First-principles data

Within RPBE, lateral Mg diffusion within the coincidence-lattice interface of Rh(111) on N-terminated TiN(111) (domain-matched at 16:13 surface unit cells, 13.9° twist, TiN carrying strains of -0.4% and -0.4%) (remark: the same calculation in r2SCAN missed its lab check; an idealized interface) is found to have a Mg–V pair migration energy along [-101] (Rh sites) of 1.73 eV and a Mg–V pair migration energy along [1-21] (Rh sites) of 1.73 eV.